First-principles data

DFT-r2SCAN predicts that RhCr$_2$B$_2$ (No. 71) has a real part of the dielectric function at 633 nm of 17 and an absorptive part ε$_2$ of the complex permittivity for 633 nm light of 24. DFT-r2SCAN predicts that GaRh$_2$Y$_6$ (No. 71) has a real part of the dielectric function at 633 nm of -1.1 and an absorptive part ε$_2$ of the complex permittivity for 633 nm light of 19.